Calculated properties

PET-MAD-S 1.6 (machine-learned potential) predicts that HgCdSTe [P3m1] has a polycrystalline shear modulus in the Voigt-Reuss-Hill approximation of 12.98 GPa, a polycrystalline Young's modulus (Hill) of 35.61 GPa, a single-crystal elastic constant C11 of 64.35 GPa, a single-crystal elastic constant C12 of 39.45 GPa, a single-crystal elastic constant C13 of 32.67 GPa and a single-crystal elastic constant C33 of 77.91 GPa.
PET-OMat-S (machine-learned potential) gives CoRu3Ni3 [Imm2] a polycrystalline shear modulus in the Voigt-Reuss-Hill approximation of 107.8 GPa, a polycrystalline Young's modulus (Hill) of 277.9 GPa, a Poisson's ratio (Voigt–Reuss–Hill average) of 0.289, a v_L (polycrystal) of 5.894 km/s, a shear sound speed (polycrystalline) of 3.209 km/s and a Debye characteristic temperature from elastic data of 462.9 K.
PET-OMat-S (machine-learned potential) predicts that Cu2CeP2 [I4/mmm] has a polycrystalline shear modulus in the Voigt-Reuss-Hill approximation of 42.58 GPa, a polycrystalline Young's modulus (Hill) of 111.9 GPa, a single-crystal elastic constant C11 of 180.2 GPa, a single-crystal elastic constant C12 of 62.98 GPa, a single-crystal elastic constant C13 of 77.11 GPa and a single-crystal elastic constant C33 of 118.7 GPa.
r2SCAN meta-GGA gives CoRu5W2 [Amm2] a polycrystalline shear modulus in the Voigt-Reuss-Hill approximation of 175.6 GPa, a polycrystalline Young's modulus (Hill) of 446.9 GPa, a Poisson's ratio (Voigt–Reuss–Hill average) of 0.273, a v_L (polycrystal) of 6.291 km/s, a shear sound speed (polycrystalline) of 3.518 km/s and a Debye characteristic temperature from elastic data of 488.1 K.
EAM (force field) predicts that Fe7Pd [I4/mmm] has a polycrystalline shear modulus in the Voigt-Reuss-Hill approximation of 75.23 GPa, a polycrystalline Young's modulus (Hill) of 197.7 GPa, a single-crystal elastic constant C11 of 304.7 GPa, a single-crystal elastic constant C12 of 80.72 GPa, a single-crystal elastic constant C13 of 148.3 GPa and a single-crystal elastic constant C33 of 226.5 GPa.
SevenNet-0 (machine-learned potential) gives AlGa2NAs2 [P3m1] a polycrystalline shear modulus in the Voigt-Reuss-Hill approximation of 18.95 GPa, a polycrystalline Young's modulus (Hill) of 51.98 GPa, a single-crystal elastic constant C11 of 89.68 GPa, a single-crystal elastic constant C12 of 69.71 GPa, a single-crystal elastic constant C13 of 43.03 GPa and a single-crystal elastic constant C33 of 115.1 GPa.
MEAM (force field) gives Ni2Fe2Mn3 [R3m] a polycrystalline shear modulus in the Voigt-Reuss-Hill approximation of 52.93 GPa, a polycrystalline Young's modulus (Hill) of 143.0 GPa, a single-crystal elastic constant C11 of 252.1 GPa, a single-crystal elastic constant C12 of 124.1 GPa, a single-crystal elastic constant C13 of 107.7 GPa and a single-crystal elastic constant C33 of 256.0 GPa.
EAM (force field) gives Ni2Co [P-3m1] a polycrystalline shear modulus in the Voigt-Reuss-Hill approximation of 77.98 GPa, a polycrystalline Young's modulus (Hill) of 204.3 GPa, a single-crystal elastic constant C11 of 311.0 GPa, a single-crystal elastic constant C12 of 126.7 GPa, a single-crystal elastic constant C13 of 101.9 GPa and a single-crystal elastic constant C33 of 332.6 GPa.
PET-OMat-S (machine-learned potential) predicts that Pd9Ni2Au [P4/mmm] has a polycrystalline shear modulus in the Voigt-Reuss-Hill approximation of 44.73 GPa, a polycrystalline Young's modulus (Hill) of 122.6 GPa, a single-crystal elastic constant C11 of 187.0 GPa, a single-crystal elastic constant C12 of 142.9 GPa, a single-crystal elastic constant C13 of 143.5 GPa and a single-crystal elastic constant C33 of 188.7 GPa.
SevenNet-l3i5 (machine-learned potential) predicts that FePdNi [Amm2] has a polycrystalline shear modulus in the Voigt-Reuss-Hill approximation of 47.40 GPa, a polycrystalline Young's modulus (Hill) of 130.2 GPa, a Poisson's ratio (Voigt–Reuss–Hill average) of 0.373, a v_L (polycrystal) of 4.918 km/s, a shear sound speed (polycrystalline) of 2.213 km/s and a Debye characteristic temperature from elastic data of 319.0 K.
r2SCAN meta-GGA predicts that C4H14I2CoN2O6 [P21/c] has a polycrystalline shear modulus in the Voigt-Reuss-Hill approximation of 5.91 GPa, a polycrystalline Young's modulus (Hill) of 15.02 GPa, a maximum local spin moment of 2.628 μ_B, a Poisson's ratio (Voigt–Reuss–Hill average) of 0.272, a v_L (polycrystal) of 2.824 km/s and a shear sound speed (polycrystalline) of 1.581 km/s.
MACE-MPA-0 (machine-learned potential) predicts that PdPtFe4 [F-43m] has a polycrystalline shear modulus in the Voigt-Reuss-Hill approximation of 80.04 GPa, a polycrystalline Young's modulus (Hill) of 207.4 GPa, a single-crystal elastic constant C11 of 258.2 GPa, a single-crystal elastic constant C12 of 124.9 GPa, a single-crystal elastic constant C44 of 90.45 GPa and a Poisson's ratio (Voigt–Reuss–Hill average) of 0.296.
MACE-MPA-0 (machine-learned potential) gives FeCu2GeSe4 [Pmn21] (remark: not the ground state) a polycrystalline shear modulus in the Voigt-Reuss-Hill approximation of 20.58 GPa, a polycrystalline Young's modulus (Hill) of 55.17 GPa, a Poisson's ratio (Voigt–Reuss–Hill average) of 0.340, a v_L (polycrystal) of 3.995 km/s, a shear sound speed (polycrystalline) of 1.966 km/s and a Debye characteristic temperature from elastic data of 233.6 K.
MACE-MPA-0 (machine-learned potential) predicts that SrCo2GeP [Cm] has a polycrystalline shear modulus in the Voigt-Reuss-Hill approximation of 36.85 GPa, a polycrystalline Young's modulus (Hill) of 93.61 GPa, a highest zone-center phonon frequency of the computed cell of 355.5 cm^-1, a ΔE relative to the I4mm configuration of 1.878 meV atom⁻¹, a Poisson's ratio (Voigt–Reuss–Hill average) of 0.270 and a v_L (polycrystal) of 4.440 km/s.
vdW-DF2 predicts that CoMnF6 [R-3] (remark: not the ground state) has a polycrystalline shear modulus in the Voigt-Reuss-Hill approximation of 31.89 GPa, a polycrystalline Young's modulus (Hill) of 73.67 GPa, a single-crystal elastic constant C11 of 67.33 GPa, a single-crystal elastic constant C12 of -4.36 GPa, a single-crystal elastic constant C13 of 32.96 GPa and a single-crystal elastic constant C33 of 99.63 GPa.
PET-OMat-S (machine-learned potential) predicts that FeV5 [Cmmm] has a polycrystalline shear modulus in the Voigt-Reuss-Hill approximation of 45.35 GPa, a polycrystalline Young's modulus (Hill) of 126.0 GPa, a Poisson's ratio (Voigt–Reuss–Hill average) of 0.390, a v_L (polycrystal) of 6.097 km/s, a shear sound speed (polycrystalline) of 2.594 km/s and a Debye characteristic temperature from elastic data of 373.7 K.